CuGaC4N4 [P-43m]
functional: RS-DDH
calculated VBM–CBM gap: 6.21 eV